[r²SCAN] Mo₂Tc₂C₃ in P6₃/mmc: magnetization M = 0.00 μB per atom
[r²SCAN] LaAg3AlTa3O12 in R-3c, (11-20) surface: specific surface energy = 1.10 J m-2